Calculations on a (101) surface slab of CoIn2 (about 8 Å thick, with Fe for the outermost Co) with vdW-DF2 yield a density of states within about 0.2 eV of the Fermi energy of 0.807 states/eV per atom, an electron spin polarization in an energy window around EF of -29.49 % and a maximum atom-resolved spin moment of 1.974 μB.
With HISS, we obtain for a CoFeSi(10-10) slab in P-62m, no. 189 (15.2 Å film) a density of states within about 0.2 eV of the Fermi energy of 0.128 states/eV per atom, an electron spin polarization in an energy window around EF of 92.44 % and a maximum atom-resolved spin moment of 3.096 μB.
With optPBE-vdW, we obtain for the (11-20) surface of RuB (ruthenium monoboride) in P-6m2, no. 187 (5.7 Å film) a density of states within about 0.2 eV of the Fermi energy of 0.700 states/eV per atom.
Calculations on a (001) surface slab of AgFe2Pd6 (about 8 Å thick (on the ordered crystal's own axes), with Mn for the outermost Fe) with r²SCAN yield a density of states within about 0.2 eV of the Fermi energy of 0.529 states/eV per atom, an electron spin polarization in an energy window around EF of -20.93 % and a maximum atom-resolved spin moment of 4.410 μB.
Calculations on an AgMgSn(110) slab in F-43m, no. 216 (4.6 Å film) with r²SCAN+SOC (remark: doubtful) yield a density of states within about 0.2 eV of the Fermi energy of 0.535 states/eV per atom.
With GGA-PBEsol, we obtain for an A15 molybdenum(001) slab (5.6 Å film) a density of states within about 0.2 eV of the Fermi energy of 1.394 states/eV per atom.
With GGA-PBEsol, we obtain for a Cu2Sn3(0001) slab in R-3c, no. 167 (10.5 Å film) a density of states within about 0.2 eV of the Fermi energy of 0.502 states/eV per atom.
With BEEF-vdW, we obtain for a (100) surface slab of Ni2SnY2 (about 7 Å thick (on the ordered crystal's own axes), with Ir for the outermost Ni) (remark: doubtful) a density of states within about 0.2 eV of the Fermi energy of 0.703 states/eV per atom.
Calculations on a CaLa2Mg5(100) slab in I4/mmm, no. 139 (9.9 Å film) with r²SCAN (remark: doubtful: the cells may differ in a second way, such as a distortion that only some of them made, so their differences needn't come from the stated change) yield a density of states within about 0.2 eV of the Fermi energy of 1.023 states/eV per atom.
Calculations on CaCo2P2 in P4/nmm, no. 129 with r²SCAN yield a density of states within about 0.2 eV of the Fermi energy of 0.544 states/eV per atom.
Calculations on the (100) surface of TiV3 in P4/nmm (4.5 Å film) with LDA yield a density of states within about 0.2 eV of the Fermi energy of 1.345 states/eV per atom.
With GGA-PBEsol, we obtain for La5InSe4 in I4/m a density of states within about 0.2 eV of the Fermi energy of 0.495 states/eV per atom, a GH of 33.11 GPa, a modulus of elasticity (Hill average) of 85.39 GPa, an elastic modulus C11 of 147.1 GPa, an elastic modulus C12 of 37.95 GPa and an elastic modulus C13 of 17.68 GPa.
Calculations on CrMn2Si in Fm-3m, no. 225 with HSE yield a density of states within about 0.2 eV of the Fermi energy of 0.205 states/eV per atom and a mean carrier speed at the Fermi energy of 2.031 10⁵ m/s.
With r²SCAN+SOC, we obtain for a Hf2Mo3Si4(010) slab in P21/c, no. 14 (13.4 Å film) a density of states within about 0.2 eV of the Fermi energy of 0.506 states/eV per atom.
Calculations on an AuNiSn6(10-10) slab in R-3, no. 148 (9.2 Å film) with TM yield a density of states within about 0.2 eV of the Fermi energy of 0.429 states/eV per atom.
Calculations on Cu4ScZr3 in P4/mmm, no. 123 with optB88-vdW yield a density of states within about 0.2 eV of the Fermi energy of 1.137 states/eV per atom.
Calculations on an Al6Cu5Rh(010) slab in Cmmm, no. 65 (18.9 Å film) with GAM yield a density of states within about 0.2 eV of the Fermi energy of 0.240 states/eV per atom.
Calculations on an AuCaGa(100) slab in C2/m, no. 12 (7.7 Å film) with GGA-PBEsol yield a density of states within about 0.2 eV of the Fermi energy of 0.685 states/eV per atom.
Calculations on Cu2NiSn4 in R-3m, no. 166 with r²SCAN yield a density of states within about 0.2 eV of the Fermi energy of 0.373 states/eV per atom.
Calculations on an ordered LaNiGe0.5Si0.5(11-20) slab in P-6m2, no. 187 (6.1 Å film) with r²SCAN yield a density of states within about 0.2 eV of the Fermi energy of 1.084 states/eV per atom.
Calculations on an Ir4Ru(10-11) slab in R-3m, no. 166 (4.7 Å film) with GGA-PBEsol yield a density of states within about 0.2 eV of the Fermi energy of 1.433 states/eV per atom.
Calculations on Au8In in C2/m, no. 12 with GGA-PBEsol (remark: doubtful) yield a density of states within about 0.2 eV of the Fermi energy of 0.324 states/eV per atom.
Calculations on the (10-10) surface of Hf2Si (dihafnium silicide) in P-62m, no. 189 (6.3 Å film) with r²SCAN+SOC yield a density of states within about 0.2 eV of the Fermi energy of 1.187 states/eV per atom.
Calculations on an ordered Sr0.5Ca0.5Ga(010) slab in Amm2, no. 38 (8.2 Å film) with vdW-DF3-opt1 yield a density of states within about 0.2 eV of the Fermi energy of 0.661 states/eV per atom.